Simulation summary

Calculations on Bi₂InMg₉ (P4/mmm, tetragonal) with r2SCAN yield a mean Bader basin volume (Mg) of 12.4 Å³, a mean Bader basin volume (In) of 59.3 Å³ and a mean Bader basin volume (Bi) of 54.2 Å³.